First-principles data

orthorhombic LaTaO4, carbon at the oxygen position (site 1 of 4), 12.5% C substitution / r2SCAN / net spin magnetic moment per cell 2 Bohr magnetons / maximum local spin moment 1.107 Bohr magnetons
InAlS2 in Pnma, neutral aluminum vacancy, cell size N_atoms = 32 / MS-PBEl / net spin magnetic moment per cell 1.002 Bohr magnetons / maximum local spin moment 0.111 Bohr magnetons